Simulation summary

- α-cristobalite SiO2(101) with 4.9 single silanols per nm², band of the bend of CH bonded to two C (the 4th highest in wavenumber of 8 such; 2 modes per cell) at the reacting site after the step O-H* + SiPh(OMe)3 → O-SiPh(OMe)2* + MeOH, 1.6 nm² cell: r²SCAN+rVV10 (remark: such values missed their lab check in r2SCAN+rVV10; the product may have lower forms) harmonic wavenumber of the band's lowest mode 994 cm-1, harmonic wavenumber of the band's highest mode 1020 cm-1